Simulation summary

[DFT-PBEsol] TiAuAl in F-43m, Zr substituting for Ti, 1 in 8: ΔE_sub = -0.29 eV
[DFT (r2SCAN)] orthorhombic Cu3SbSe4 in Pmm2, orthorhombic: D(E) averaged from about 0.4 eV below to about 0.4 eV above E_F = 0.519 states/eV per atom
[r2SCAN+D4] hexagonal LiNaO2 (11-20) surface in P63/mmc, hexagonal, film 4.9 angstroms in thickness: conduction band minimum below the vacuum level = 1.54 eV
[PET-OMat-S (machine-learned potential)] tetragonal Ga2Ni2Ba in I4/mmm, tetragonal, neutral interstitial B, 25-atom supercell, elemental reference states: ΔE_f = 0.20 eV